Calculated properties

When Mo(CO)6 adsorbed on a full inhibitor layer of benzotriazole (bound by benzotriazole + OH* → C6H4N3* + H2O; 3.6 per nm²) on non-crystalline Al2O3 with 7.2 surface OH groups per square nanometer (1.11 nm² cell) is calculated with transition-state theory on ωB97M-V//r2SCAN+rVV10 (remark: not checked against measurements; one patch of a glass that a learned potential made; the slab has a lower form; with estimated vibrations), the activation energy of non-dissociative desorption at 250 °C (Arrhenius) is 0.56 eV, the log10 k_des (k_des in s⁻¹) for desorption of the intact molecule at 150 °C is 9.8, the log10 k_des (k_des in s⁻¹) for desorption of the intact molecule at 250 °C is 11.1 and the log10 k_des (k_des in s⁻¹) for desorption of the intact molecule at 350 °C is 11.9.
When MoOCl4 adsorbed on amorphous SiO2 dried to 1.4 free OH per nm², with strained Si atoms exposed (1.45 nm² cell) is calculated with transition-state theory on HSE06-D3(BJ)//r2SCAN+rVV10 (remark: not checked against measurements; one patch of a glass that a learned potential made; the slab has a lower form), the activation energy of non-dissociative desorption at 250 °C (Arrhenius) is 0.82 eV, the log10 k_des (k_des in s⁻¹) for desorption of the intact molecule at 150 °C is 7.7, the log10 k_des (k_des in s⁻¹) for desorption of the intact molecule at 250 °C is 9.6, the log10 k_des (k_des in s⁻¹) for desorption of the intact molecule at 350 °C is 10.8 and the log10 k_des (k_des in s⁻¹) for desorption of the intact molecule at 450 °C is 11.7.
When 1-hexyne adsorbed on amorphous Si3N4 film surface with NH2 and NH site densities of 4.3 and 4.3 nm⁻², respectively (1.16 nm² cell) is calculated with transition-state theory on optB88-vdW//r2SCAN+rVV10 (remark: not checked against measurements; one patch of a glass that a learned potential made; the slab has a lower form), the activation energy of non-dissociative desorption at 250 °C (Arrhenius) is 0.77 eV, the log10 k_des (k_des in s⁻¹) for desorption of the intact molecule at 150 °C is 8.0, the log10 k_des (k_des in s⁻¹) for desorption of the intact molecule at 250 °C is 9.8, the log10 k_des (k_des in s⁻¹) for desorption of the intact molecule at 350 °C is 11.0 and the log10 k_des (k_des in s⁻¹) for desorption of the intact molecule at 450 °C is 11.8.
When (cyclopentadienyl)trimethoxohafnium adsorbed on a full inhibitor layer of aniline (bound by aniline → C6H6N* + ½ H2; 2.0 per nm²) on bare tungsten(110) (1.48 nm² cell) is calculated with transition-state theory on rev-vdW-DF2//r2SCAN+rVV10 (remark: not checked against measurements; with estimated vibrations), the activation energy of non-dissociative desorption at 250 °C (Arrhenius) is 0.80 eV, the log10 k_des (k_des in s⁻¹) for desorption of the intact molecule at 150 °C is 8.7, the log10 k_des (k_des in s⁻¹) for desorption of the intact molecule at 250 °C is 10.6 and the log10 k_des (k_des in s⁻¹) for desorption of the intact molecule at 350 °C is 11.8.
When tricarbonyl(trimethylenemethane)ruthenium adsorbed on a full inhibitor layer of (dimethylamino)trimethylsilane (bound by SiMe3(NMe2) → SiC5H14N* + ½ H2; 2.0 per nm²) on bare cobalt(0001) (1.47 nm² cell) is calculated with transition-state theory on r2SCAN+rVV10 (remark: not checked against measurements; it binds more strongly between the inhibitors; rates may be too high at low temperature; with estimated vibrations), the activation energy of non-dissociative desorption at 250 °C (Arrhenius) is 0.57 eV, the log10(ν_des / s⁻¹) for desorption of the intact molecule at 250 °C is 17.6, the log10 k_des (k_des in s⁻¹) for desorption of the intact molecule at 150 °C is 10.7, the log10 k_des (k_des in s⁻¹) for desorption of the intact molecule at 250 °C is 12.0 and the log10 k_des (k_des in s⁻¹) for desorption of the intact molecule at 350 °C is 12.9.
When RuO4 adsorbed on a full inhibitor layer of trichloro(propyl)silane (bound by Si(nPr)Cl3 → SiC3H7Cl2* + Cl*; 1.7 per nm²) on clean TiN(100) (1.78 nm² cell) is calculated with transition-state theory on r2SCAN+rVV10 (remark: not checked against measurements; its electronic state is in doubt; with estimated vibrations), the activation energy of non-dissociative desorption at 250 °C (Arrhenius) is 6.25 eV, the log10(ν_des / s⁻¹) for desorption of the intact molecule at 250 °C is 17.8, the log10 k_des (k_des in s⁻¹) for desorption of the intact molecule at 150 °C is -56.6, the log10 k_des (k_des in s⁻¹) for desorption of the intact molecule at 250 °C is -42.4 and the log10 k_des (k_des in s⁻¹) for desorption of the intact molecule at 350 °C is -32.8.
We ran transition-state theory on rev-vdW-DF2//r2SCAN+rVV10 on HfCl4 adsorbed on HfO2 (amorphous, bare surface) (1.19 nm² cell) (remark: this method missed its lab check on desorption; one patch of a glass that a learned potential made; the adsorbed molecule has a nearly broken bond) and found that its activation energy of non-dissociative desorption at 250 °C (Arrhenius) is 3.07 eV, its log10 k_des (k_des in s⁻¹) for desorption of the intact molecule at 150 °C is -19.3, its log10 k_des (k_des in s⁻¹) for desorption of the intact molecule at 250 °C is -12.3, its log10 k_des (k_des in s⁻¹) for desorption of the intact molecule at 350 °C is -7.6 and its log10 k_des (k_des in s⁻¹) for desorption of the intact molecule at 450 °C is -4.2.
When bis(ethylcyclopentadienyl)ruthenium adsorbed on a full inhibitor layer of acetic acid (bound by AcOH → C2H3O* + O* + ½ H2; 3.9 per nm²) on bare molybdenum(110) (1.54 nm² cell) is calculated with transition-state theory on r2SCAN+rVV10 (remark: not checked against measurements; with estimated vibrations), the activation energy of non-dissociative desorption at 250 °C (Arrhenius) is 0.92 eV, the log10(ν_des / s⁻¹) for desorption of the intact molecule at 250 °C is 18.2, the log10 k_des (k_des in s⁻¹) for desorption of the intact molecule at 150 °C is 7.3, the log10 k_des (k_des in s⁻¹) for desorption of the intact molecule at 250 °C is 9.4 and the log10 k_des (k_des in s⁻¹) for desorption of the intact molecule at 350 °C is 10.8.
We ran transition-state theory on optB88-vdW//r2SCAN+rVV10 on bis(cyclopentadienyl)cobalt adsorbed on a full inhibitor layer of acetylacetone (enol) (bound by Hacac → C5H7O2* + ½ H2; 2.7 per nm²) on bare copper(111) (1.48 nm² cell) (remark: not checked against measurements; the inhibitors move aside, over an unknown barrier; with estimated vibrations) and found that its activation energy of non-dissociative desorption at 250 °C (Arrhenius) is 0.79 eV, its log10 k_des (k_des in s⁻¹) for desorption of the intact molecule at 150 °C is 7.0, its log10 k_des (k_des in s⁻¹) for desorption of the intact molecule at 250 °C is 8.8 and its log10 k_des (k_des in s⁻¹) for desorption of the intact molecule at 350 °C is 10.0.
We ran transition-state theory on r2SCAN+rVV10 on GeCl4 adsorbed on clean p(2×2)-reconstructed Si(100) surface with asymmetric dimers (1.18 nm² cell) (remark: a lower, reacted state exists) and found that its activation energy of non-dissociative desorption at 250 °C (Arrhenius) is 0.34 eV, its log10(ν_des / s⁻¹) for desorption of the intact molecule at 250 °C is 15.7, its log10 k_des (k_des in s⁻¹) for desorption of the intact molecule at 150 °C is 11.6, its log10 k_des (k_des in s⁻¹) for desorption of the intact molecule at 250 °C is 12.4 and its log10 k_des (k_des in s⁻¹) for desorption of the intact molecule at 350 °C is 12.9.
We ran transition-state theory on optB88-vdW//r2SCAN+rVV10 on MoCl5 adsorbed on a full inhibitor layer of trimethoxy(propyl)silane (bound by Si(nPr)(OMe)3 → SiC6H15O3* + ½ H2; 1.9 per nm²) on bare ruthenium(0001) (1.57 nm² cell) (remark: not checked against measurements; its electronic state is in doubt; the inhibitors move aside, over an unknown barrier; with estimated vibrations) and found that its activation energy of non-dissociative desorption at 400 °C (Arrhenius) is 3.63 eV, its log10 k_des (k_des in s⁻¹) for desorption of the intact molecule at 250 °C is -16.4, its log10 k_des (k_des in s⁻¹) for desorption of the intact molecule at 400 °C is -8.6 and its log10 k_des (k_des in s⁻¹) for desorption of the intact molecule at 550 °C is -3.6.
We ran transition-state theory on optB88-vdW//r2SCAN+rVV10 on MoCl5 adsorbed on a full inhibitor layer of acetic acid (bound by AcOH + OH* → C2H3O2* + H2O; 5.7 per nm²), less one molecule per cell, on wurtzite CoO(0001) with 5.7 bridging OH per nm² (a model of cobalt's native oxide) (1.40 nm² cell) (remark: not checked against measurements; it binds more strongly between the inhibitors; this method nearly closes the oxide's gap; with estimated vibrations) and found that its activation energy of non-dissociative desorption at 400 °C (Arrhenius) is 1.38 eV, its log10 k_des (k_des in s⁻¹) for desorption of the intact molecule at 250 °C is 3.8, its log10 k_des (k_des in s⁻¹) for desorption of the intact molecule at 400 °C is 6.7 and its log10 k_des (k_des in s⁻¹) for desorption of the intact molecule at 550 °C is 8.6.
We ran transition-state theory on ωB97M-V//r2SCAN+rVV10 on MoO2Cl2 adsorbed on amorphous TiO2 with 4.1 OH per nm² (1.46 nm² cell) (remark: not checked against measurements; one patch of a glass that a learned potential made) and found that its activation energy of non-dissociative desorption at 250 °C (Arrhenius) is 1.19 eV, its log10 k_des (k_des in s⁻¹) for desorption of the intact molecule at 150 °C is 4.2, its log10 k_des (k_des in s⁻¹) for desorption of the intact molecule at 250 °C is 7.0, its log10 k_des (k_des in s⁻¹) for desorption of the intact molecule at 350 °C is 8.8 and its log10 k_des (k_des in s⁻¹) for desorption of the intact molecule at 450 °C is 10.1.
When HfCl4 adsorbed on a full inhibitor layer of acetic acid (bound by AcOH + OH* → C2H3O2* + H2O; 5.6 per nm²), less one molecule per cell, on Cu2O(100) with 5.6 bridging OH/nm² (model of native copper oxide) (1.43 nm² cell) is calculated with transition-state theory on HSE06-D3(BJ)//r2SCAN+rVV10 (remark: not checked against measurements; with estimated vibrations), the activation energy of non-dissociative desorption at 250 °C (Arrhenius) is 1.75 eV, the log10 k_des (k_des in s⁻¹) for desorption of the intact molecule at 150 °C is -3.5, the log10 k_des (k_des in s⁻¹) for desorption of the intact molecule at 250 °C is 0.5 and the log10 k_des (k_des in s⁻¹) for desorption of the intact molecule at 350 °C is 3.2.